## Sc in place of one Ir atom 3.8 Å below the Ir(100) surface
rev-vdW-DF2 results
remark: this method missed its lab check on pure metals; the real surface reconstructs, unlike this one
formation energy of substitutional Sc on the Ir site (referenced to the elemental solids): -1.96 eV

## strontium- and germanium-codoped wurtzite GaN, with 4.17% and 4.17% of cation sites occupied, respectively, stress-free, one quasi-random Ga44Sr2Ge2N48 cell
r²SCAN results
remark: not checked against measurements
kt²: 1.4 %

## HCl* → Cl* + H* step on Al-terminated RuAl(100) carrying a preadsorbed chlorine density of 5.6 per nm², 1.07 nm² cell
harmonic transition-state theory on r²SCAN+rVV10//rev-vdW-DF2 results
remark: the same calculation in rev-vdW-DF2 missed its lab check on clean surfaces' barriers; an adsorbed state may be short-lived; the search may have missed a lower arrangement of the layer
decadic logarithm of the forward rate coefficient in s⁻¹ at 200 °C: 9.1
decadic logarithm of the forward rate coefficient in s⁻¹ at 300 °C: 9.9
decadic logarithm of the forward rate coefficient in s⁻¹ at 400 °C: 10.4

## SiHI3 adsorbed on Co/Si-terminated CoSi2(110)
rev-vdW-DF2 results
remark: some starts fell apart, so it may be short-lived
shortest adsorbate-to-substrate I–Co bond distance: 2.67 Å
longest intra-adsorbate I-Si bond length: 2.50 Å
d(Si–H) in the adsorbate: 1.49 Å

## NH2/NH-terminated β-Si3N4(10-10) (4.5 NH2/nm², 4.5 NH/nm²), etch step (*N)2SiF2 + HF(g) + H2O(g) → (*N)SiF3 + *NH + H2O(g) (HF breaking the Si-N back bond, with H2O as the proton's relay; once the site has reacted with 1 HF), 1.32 nm² cell
r²SCAN+rVV10 results
remark: this method missed its lab check on barriers; a lower path may exist
Ea (from the adsorbed state): 2.15 eV
relative TS energy (separated reactants = 0): 0.60 eV
reverse barrier from the adsorbed products: 2.36 eV

## Al(CH3CH(CH2)CH3)3Cl adsorbed on Al/Cu-terminated θ-CuAl2(101)
RPBE//rev-vdW-DF2 results
remark: the same calculation in rev-vdW-DF2 missed its lab check
ΔE_form (ref. Al(s), CH4(g), HCl(g), H2(g)): 8.89 eV

## wurtzite gallium(III) nitride (P6_3mc, no. 186), complex of Mn substituting for Ga and O substituting for N, charge 0, spin 5/2, about Cs symmetry, nucleus: O with 3 Ga at 1.97 to 1.98 Å and 1 Mn at 2.16 Å, part of the defect, 2.16 Å from the atom with the most spin
r²SCAN on HSE06 geometries results
remark: in a test radical the isotropic part was over 25% off the all-electron value
¹⁷O A_iso: -9.41 MHz
anisotropic ¹⁷O hyperfine coupling constant b (A∥ = a + 2b): -0.95 MHz

## gas-phase electron-impact dissociative ionization HfF4(AsH3) + e⁻ → AsH3⁺ + HfF4 + 2e⁻
CCSD(T)//ωB97X-D3(BJ) results
remark: not checked against measurements
thermochemical onset at 0 K: 10.00 eV

## AlN(10-10), with one NH2 on each top Al and one H on each top N, surface N atom (bonded to 2 H and Al, and to Si of the adsorbate; 0.1 Å above the adsorbate-free surface's top heavy atom) beside the adsorbed product of the step N-H* + SiCl4 → N-SiCl3* + HCl, coverage 1.08 per nm²
PBEsol ΔSCF on r²SCAN+rVV10 geometries results
remark: its lab check passed, but had no case like this; the product may have lower forms
N 1s binding energy (referenced to the vacuum level of the adsorbate-free surface, calibrated to one measured line): 402.90 eV
N 1s core-level shift with respect to the substrate line: 1.96 eV

## the aqueous oxidation of the Si-Sb bond of SiF3-SbH2 (a cluster model of antimony-doped silicon) by peracetic acid, 3 further explicit waters, etchant at 1 mol/L, multistep oxidation
ωB97M-V/SMD//B3LYP-D4 results
remark: this method missed its lab check
Δ‡G at 25 °C (greatest increase from the reactants or any preceding local minimum): 50.0 kJ mol⁻¹
log10 of the per-bond transition state theory rate in s⁻¹ at 25 °C in 1 M etchant: 4.0
log10 of the dilute-limit bimolecular TST rate constant per bond in M⁻¹ s⁻¹ at 25 °C: 4.0

## HfO2 (amorphous, initially bare) after HF adsorption to a surface coverage of 15.1 per square nanometer, 1.20 nm² cell
r²SCAN+rVV10 results
remark: a rebuilt layer, which a real surface needn't reach; from a provisional projection; one patch of a glass that a learned potential made
mean ICOHP of the intact O–Hf back bonds before modification, for surface O bonded to 2 H of the added atoms: -4.04 eV
final-state average ICOHP of the unbroken back bonds to Hf of surface O atoms having 2 added H neighbors: -3.18 eV

## 3C-SiC (F-43m), Mn on Si's site, net spin 4 μB at charge -1 and 5 μB at charge -2
DD-r²SCAN results
generalized coordinate change ΔQ, charge states -1/-2: 0.77 amu^½ Å
maximum atomic displacement between charge states -1 and -2: 0.07 Å

## dissociation of adsorbed SiH2I2 into SiHI2* and H* on Si-terminated NbSi2(10-12) bearing 7.8 CH3 per nm², 1.53 nm² cell
optB88-vdW//rev-vdW-DF2 results
remark: not checked against measurements; the surface itself rearranges; an adsorbed state may be short-lived; it may split as it lands; the layer rearranges into a higher form than its reference, and a lower one may exist; an adsorbate has partly split; may include a further rebuilding of the surface
reaction energy with each species adsorbed separately: -0.13 eV

## alpha-Al2O3 (R-3c), Ca on Al's site next to Si on Al's site, charge +1, spin 1/2, about C1 symmetry, nucleus: Al with 6 O at 1.85 to 1.99 Å, 1.87 Å from the atom with the most spin
PBEsol on HSE06 geometries results
remark: the isotropic part lacks core polarization
²⁷Al isotropic hyperfine coupling constant: -9.92 MHz
²⁷Al anisotropic hyperfine constant b (A∥ = a + 2b): 0.61 MHz

## reaction [Hf(C2O4)2(OH)2(H2O)]²⁻ + C2H2O4 ⇌ [Hf(C2O4)3(H2O)2]²⁻ + H2O in aqueous solution, ligand, in any protonation state: oxalate
PBE0-D3(BJ)/SMD//B3LYP-D4 with no outer waters results
remark: not checked against measurements, and ωB97M-V/SMD's mean absolute error on binding constants is 9.3 log units
log K value for the reaction at 25 °C: 13.7

## cubic boron phosphide (BP) (F-43m, no. 216), in tension along [110], other stresses relaxed
r²SCAN results
Cauchy stress at 15% tensile strain: 37.6 GPa
Cauchy stress at 17.5% tensile strain: 40.3 GPa
Cauchy stress at 20% tensile strain: 42.2 GPa

## transfer of one chlorine atom from SiCl4* to the surface, leaving SiCl3*, on CoSi(100) (Co/Si-terminated, 3.4 preadsorbed CH2CHCH2/nm²), 1.17 nm² cell
rev-vdW-DF2 results
remark: the layer rearranges into a higher form than its reference, and a lower one may exist
TS Cl···Si distance (bond cleavage): 2.57 Å
imaginary frequency of the transition state (magnitude, rigid slab): 56 1/cm
total net Bader charge of the adsorbed species in the TS geometry: -0.71 e
zero-point energy contribution to the forward activation barrier: -0.05 eV

## ZrO2 (Pca21), polar orthorhombic structure, axes b < c < a, in shear on (001) along [010], other stresses relaxed
GGA-PBEsol results
τ_true at shear strain γ = 9.6%: 7.09 GPa
τ_true at shear strain γ = 10.1%: 7.04 GPa
τ_true at shear strain γ = 10.5%: 0.82 GPa

## Si-rich a-SiN:H with 13 at.% H (Si52N56H16 model), reaction Si-H + NH3 → Si-NH2 + H2 of one molecule with one Si-H bond, at one 1.48 Å bond picked for a low transition state, with the attacked Si bonded to 1 H and 3 N, and the leaving H to 1 Si
r²SCAN+rVV10 results
remark: not checked against measurements; the glass is a bond-switching model; other bonds change too
insertion energy of the intact molecule from the gas phase to a site beside the bond in the empty glass: -0.59 eV

## aniline adsorbed on α-cristobalite SiO2(101) with 4.9 OCH3 per nm², coverage 0.61 per nm², intact
HSE06-D3//r²SCAN+rVV10 results
remark: not checked against measurements; at best metastable, as a reacted form is lower in r2SCAN+rVV10
adsorption energy (negative if bound): -0.66 eV

## an O vacancy holding one H in amorphous In-Hf oxide (In:Hf = 5:1), mean over sites
r²SCAN results
remark: a learned potential made the glass; not checked against measurements; in r2SCAN it would probably ionise first at some sites
min. single-hop energy barrier for hydroxyl formation from H bound to metal, charge state +1: 1.22 eV
lowest barrier for a single H hop between metal atoms, charge state +1: 1.18 eV

## glassy La2Si2O7, reaction La-O + HCl → La-Cl + H-O of one molecule with one La-O bond, at one 2.46 Å bond picked as typical, with the attacked La bonded to 6 O, and the leaving O to 1 Si and 2 La at angles of 120° and 132° to the bond
PBE0-D3(BJ) on r²SCAN+rVV10 geometries results
remark: the same calculation in r2SCAN+rVV10 missed its lab check on reaction energies; a learned potential made the glass; other bonds change too; the search is unsure in glasses with a metal; the molecule falls apart with no barrier
product-state energy with the free molecule plus empty glass as the zero of energy (negative = more stable): 0.01 eV

## the aqueous cleavage of the Si-O bond of Si(OH)2-O in the ring Si(OH)2O(SiH2O) (a cluster model of strained SiO2) by two HF, 3 further explicit waters, etchant at 1 mol/L, its parts already together, associative path
ωB97M-V/C-PCM//B3LYP-D4 results
remark: this method missed its lab check; in ωB97M-V/SMD it lies below a neighboring minimum, so is no barrier from that side
Gibbs free energy ΔG at 25 °C of the second transition state, involving cleavage of the Si–O bond and 3 hydrogen transfers, referenced to infinitely separated reactants: -5.9 kJ mol⁻¹

## bilayer of a-Al2O3 on top of a-InGaZnO4, O atom (bonded to 1 S at 1.62 Å and 2 Al at 1.81 to 1.95 Å; bonded to the added S; 3.8 Å into the amorphous Al2O3 from the interface) at an O vacancy with added S (charge +4; 5.3 Å into the amorphous Al2O3 from the interface) in a stack
r²SCAN ΔSCF on HSE06 geometries results
remark: atoms' shifts narrowly missed their lab check; one small model of the interface; includes a wider rearrangement of the stack; atoms move off their sites; a final state kept from drawing electrons into an empty level
ΔBE(O 1s) vs. the interior mean of defect-free amorphous Al2O3: 3.47 eV

## Zn adatom on single-layer 1T-PtSe2
rev-vdW-DF2 results
remark: the same calculation in r2SCAN+rVV10 missed its lab check on barriers
adatom migration barrier for hopping in the most favourable direction: 0.026 eV

## hydroxyl-covered anatase TiO2(001) with a terminal OH density of 4.7 × 10¹⁴ cm⁻², S atom (in CH3O3S; bonded to 3 O and C) of reacted MeSO3H (split into CH3O3S (on Ti) and H (on O)), coverage 0.78 per nm²
r²SCAN+rVV10 results
remark: the real surface's full reconstruction is left out; other products may be lower
d_min(S–O): 1.45 Å
maximum S–O bond length: 1.48 Å
bond length d(S-C): 1.76 Å
vertical distance above the highest heavy atom of the adsorbate-free surface: 1.2 Å

## cyclo[CH(SiH3)CHCHCHCH]* → Cp(ads) + SiH3* on the Si-terminated (110) surface of Mo5Si3
RPBE//rev-vdW-DF2 results
remark: not checked against measurements
reaction energy with each species adsorbed separately: -0.36 eV

## glassy CaMgSi2O6, reaction Ca-O + H2 → Ca-H + H-O of one molecule with one Ca-O bond, at one 2.36 Å bond picked as typical, with the attacked Ca bonded to 6 O, and the leaving O to 1 Si, 1 Mg and 1 Ca at angles of 104° and 129° to the bond, before the molecule comes
r²SCAN+rVV10 results
remark: a learned potential made the glass
Bader effective charge of the Ca being attacked: 1.66 e
Bader charge on the leaving O atom: -1.61 e

## cleavage of the Ge–Ge bond in GeH2(GeH3)-GeH3 (Ge cluster model) by HF in aqueous solution, no further explicit waters, etchant at 1 mol/L, direct path with no adduct
ωB97M-V/SMD//B3LYP-D4 results
remark: this method missed its lab check; the change with temperature is unreliable; ωB97M-V's barriers for Ge and SiGe are far above those from measured etch rates
Δ‡G at 80 °C (greatest increase from the reactants or any preceding local minimum): 199.2 kJ mol⁻¹
log10 of the per-bond transition state theory rate in s⁻¹ at 80 °C in 1 M etchant: -16.6

## beta-gallium(III) oxide, complex of C substituting for O and a missing O atom, on the O site with 3 Ga neighbours at a mean 1.91 Å and the O site with 4 Ga neighbours at a mean 2.01 Å, net spin 1 μB at charge +1 and 0 μB at charge 0, in a metastable form at charge +1
DD-r²SCAN results
remark: one charge is never the lowest (negative U); such values missed their lab check
vertical photoluminescence energy for electron capture at charge +1: 0.91 eV
vertical optical transition energy for electron ionization at q = 0: 3.67 eV

## the gas-phase protolysis W(OH)F5 + H2O → W(OH)2F4 + HF
ωB97X-D3(BJ) results
reaction entropy change ΔS at 298 K and a pressure of 1 bar: -8.8 J/(mol K)
change in zero-point energy on reaction: -1.2 kJ mol⁻¹

## H-terminated Ge(100)-(2×1) (one H per dimer atom), O atom (in HO3; bonded to 2 O) of reacted O3 (turned into HO3 (with H from the slab, on Ge)), coverage 0.78 per nm²
r²SCAN ΔSCF on r²SCAN+rVV10 geometries results
remark: other products may be lower; less sure, as electrons probably drifted into a level that the hole pulls down
O 1s binding energy (referenced to the vacuum level of the adsorbate-free surface, calibrated to one measured line): 538.64 eV